Simulation summary

SrTeO4 (space group P2/c, no. 13) was studied in BEEF-vdW, where its me* equals 0.55 m_e.
Within GGA-PBEsol, Li6TaNbO8 (lithium tantalum niobium oxide) (space group Pm, no. 6) (remark: doubtful) is found to have a me* of 1.20 m_e.
Within GGA-PBEsol, AgBiSF2 (space group Cmcm, no. 63) is found to have a me* of 0.48 m_e.
MgBe2Zn2S5 (magnesium beryllium zinc sulfide) (space group R3m, no. 160) was studied in N12-SX, where its me* equals 0.44 m_e.
Within GGA-PBEsol, intermetallic K4Sr3CdBi4 (space group I-42m, no. 121) is found to have a me* of 0.11 m_e.
LiNaPb2Br4Cl2 (space group P1, no. 1) was studied in GGA-PBEsol, where its me* equals 0.84 m_e.
orthorhombic LaYO3 was studied in GGA-PBEsol, where its me* equals 2.02 m_e.
NaCaClBr2 (space group Cmcm, no. 63) was studied in GGA-PBEsol, where its me* equals 0.34 m_e.